| Formula | Symmetry | Theory | Result |
|---|---|---|---|
| Cd3F2Br2Cl2 | Fmmm | r²SCAN | cell volume per atom 28.6 Å3/atom |
| hafnium molybdenum nitride (HfMo5N6) | P-31m | MACE-MPA-0 (machine-learned potential) | VRH shear modulus G 170.4 GPa; Hill-averaged Young's modulus 444.0 GPa; elastic constant C11 551.7 GPa; elastic constant C12 253.7 GPa; elastic constant C13 255.6 GPa; elastic constant C33 773.6 GPa |
| palladium | Cmcm | PBE | density of states within about 0.2 eV of the Fermi energy 1.566 states/eV per atom; average electron speed at the Fermi level 3.280 10⁵ m/s |
| indium scandium nitride (In2ScN3) | Cmc21 | PET-OMAD-S+D3(BJ) (machine-learned potential) | lowest optical phonon frequency at Γ (imaginary shown as negative) 90.49 1/cm |